Calculated properties

## Ba3TiS5 (Pnma)
r2SCAN+rVV10 results
net spin moment: 0.00 μ_B/atom

## tetragonal bismuth phosphate (I41/amd)
r2SCAN+rVV10 results
formation energy from the elements: -2.11 eV/atom
measured: BiPO4 (monoclinic, P21/c): formation enthalpy -1173 kJ/mol

## tetragonal ZrOSe (P4/nmm)
derived from G0W0@r2SCAN (with r2SCAN's spin-orbit coupling added) results
computed distance of the quasiparticle gap (G₀W₀ with SOC) from 0.8 eV: 0.65 eV

## CsCl-type TiRe
anisotropic Eliashberg theory in PBEsol results
superconducting transition temperature from anisotropic Eliashberg theory: 0.0 K